Calculated properties

- (001) SrZn5 surface (Pnma, No. 62), outermost layer Zn, subsurface Zn and SrZn2: r2SCAN γ_surf 0.99 J/m²
- (10-1) CaBi2O4 surface (C2/m, No. 12), outermost layer O, subsurface O and Bi: r2SCAN γ_surf 0.42 J/m²
- (10-11) α-Cr2O3 surface, outermost layer O, subsurface Cr, O and Cr: r2SCAN+U γ_surf 2.65 J/m²
- (111) elpasolite Cs2NaBiF6 surface, outermost layer half a plane of Na, subsurface CsF3: r2SCAN γ_surf 0.38 J/m²
- (001) K3HSe2O8 surface (C2/c, No. 15), outermost layer half a plane of K, subsurface K and 2 O: r2SCAN γ_surf 0.30 J/m²
- (001) CsTmZnTe3 surface (Cmcm, No. 63), outermost layer half a plane of CsZnTe, subsurface Te: r2SCAN+rVV10 γ_surf 0.50 J/m²
- (010) KAuS5 surface (Ibam, No. 72), outermost layer half a plane of K, subsurface AuS2: r2SCAN γ_surf 0.22 J/m²
- (110) CrB-type ScGa surface, outermost layer Ga, subsurface Sc: r2SCAN γ_surf 1.69 J/m²
- (100) Ni2ZrSn surface (Fm-3m, No. 225), outermost layer half a plane of Ni, subsurface ZrSn: r2SCAN γ_surf 1.94 J/m²
- (001) YPtGe surface (Pnma, No. 62), outermost layer PtGe, subsurface Y: r2SCAN γ_surf 1.63 J/m²
- Cr5Si3 (I4/mcm), (101) surface, ending in Cr over Si: r2SCAN γ_surf 1.86 J/m²
- (100) ScNiB4 surface (Pbam, No. 55), outermost layer B, subsurface ScNiB2: r2SCAN γ_surf 3.04 J/m²
- (10-10) LaF3 surface (P63cm, No. 185), outermost layer F, subsurface LaF, F and LaF3: r2SCAN γ_surf 0.81 J/m²
- (0001) Sc2GeS surface (R-3m, No. 166), outermost layer half a plane of S, subsurface Sc: r2SCAN γ_surf 1.33 J/m²
- (310) MgGa5O8 surface (F-43m, No. 216), outermost layer half a plane of Ga2O4, subsurface 2 O: r2SCAN γ_surf 0.75 J/m²
- (001) YbPdIn2 surface (Cmcm, No. 63), outermost layer In, subsurface YbPd: r2SCAN γ_surf 1.14 J/m²
- (100) Y2S3 surface (Pnma, No. 62), outermost layer S, subsurface Y and S: r2SCAN γ_surf 0.67 J/m²
- (001) CaLa5Y6 surface (C2/m, No. 12), outermost layer half a plane of CaLa2, subsurface 3 Y: r2SCAN γ_surf 0.92 J/m²
- Ce5Tl3 (I4/mcm), (101) surface, ending in Ce over Tl: r2SCAN γ_surf 0.83 J/m²
- (101) LiBrO4·H2O surface (C2/c, No. 15), outermost layer half a plane of O, subsurface half a plane of O and H: r2SCAN γ_surf 0.19 J/m²
- (001) orthorhombic LiO2 surface, outermost layer LiO2, subsurface LiO2: r2SCAN γ_surf 0.42 J/m²
- Mg2C (Fm-3m), (331) surface, ending in Mg over C: r2SCAN γ_surf 1.29 J/m²
- (11-20) Sm3MnAlS7 surface (P63, No. 173), outermost layer Sm, subsurface SmS2: r2SCAN γ_surf 0.82 J/m²
- (11-20) K6MgO4 surface (P63mc, No. 186), outermost layer K, subsurface KO: r2SCAN (remark: The ionisation energy lies outside the usual range, so it may be wrong) γ_surf 0.35 J/m²
- (100) PrNi2In surface (Pmma, No. 51), outermost layer half a plane of Ni, subsurface PrNiIn: r2SCAN γ_surf 1.33 J/m²
- (211) CsSH surface (I4/m, No. 87), outermost layer H, subsurface Cs2S2: r2SCAN+rVV10 γ_surf 0.27 J/m²
- (11-20) 4H-ZnS surface, outermost layer ZnS, subsurface ZnS: r2SCAN γ_surf 0.52 J/m²
- (111) monoclinic perovskite BiScO3 surface, outermost layer half a plane of O, subsurface Bi: r2SCAN γ_surf 0.76 J/m²
- (010) BaMgMnF7 surface (P21/c, No. 14), outermost layer 2 F, subsurface BaF: r2SCAN+U γ_surf 0.70 J/m²
- (100) D03 Cu3Al surface, outermost layer half a plane of Cu, subsurface CuAl: r2SCAN γ_surf 1.85 J/m²
- Mn3FeCo4 (P4/mmm), (101) surface, ending in half a plane of Fe over Co: r2SCAN γ_surf 2.48 J/m²
- K3Os(SO2)(CN)4·H2O (P-1), (001) surface, ending in H (out of NH) over H, O, 2 K, 2 N, O, 2 C, N (out of NH) and S: r2SCAN+rVV10 γ_surf 0.38 J/m²